First-principles data

| formula | system | theory | remark | Ga 2p3/2 relative binding energy (substrate line set to zero) [eV] |
|---|---|---|---|---|
| OH-terminated amorphous InGaZnO4 (6.9 OH nm⁻²) | surface Ga atom (bonded to H and 3 O; 1.0 Å below the adsorbate-free surface's top heavy atom) beside reacted B2H6 (split into B2H5 (on O) and H (on Ga)), coverage 0.86 per nm² | PBEsol ΔSCF on r²SCAN+rVV10 geometries | its lab check passed, but had no case like this; one small patch, and a learned potential made the glass; the surface is metastable, as it has a lower form; other products may be lower | 0.29 |
| bare β-Ga2O3 (010) surface | surface Ga atom (bonded to 3 O, and to O of the adsorbate; 0.1 Å below the adsorbate-free surface's top heavy atom) beside the adsorbed product of the step MoO2Cl2 → MoO2Cl* + Cl*, coverage 0.73 per nm² | HSE06 ΔSCF on r²SCAN+rVV10 geometries | its lab check passed, but had no case like this; the surface is metastable, as it has a lower form; the product may have lower forms | -0.16 |